DFT results

Ti-Ta-W compound TiTa5W6 in Immm, (001) facet, 13.6 Å film
functional: DFT-PBEsol
computed band gap Eg: 0.0 eV

ordered In0.2Ga0.2Al0.6P in Cm, neutral Ga_i, 30-atom cell
functional: DFT-PBEsol
computed largest gap near EF: 1.046 eV
computed HOMO-LUMO gap: 0.000 eV

Ti-W compound TiW3 in R-3m
functional: HSE12s
electronic density of states near the Fermi level (within about 0.4 eV): 0.641 states/eV per atom

InGa2AlAs4 in I-42m, neutral As vacancy, 32-atom cell, from the pure elements
functional: MACE-MPA-0 (machine-learned potential)
formation enthalpy: 2.5 eV

Ti2RuRh in Fm-3m, (110) surface, 4.3 Å film
functional: DFT-r2SCAN
electronic density of states near the Fermi level (within about 0.2 eV): 0.790 states/eV per atom

Ta2W2MoS10 in Cm
functional: N12
computed band gap Eg: 0.0 eV

Ti2Cu3Si (titanium copper silicide) in P6_3/mmc, (10-10) facet, 8.4 Å film
functional: HSEsol
net spin moment: 0.5 μB/atom

Rh-In compound Rh3In in I4/mmm, (100) facet, 5.9 Å film
functional: DFT-r2SCAN
work function Φ: 4.8 eV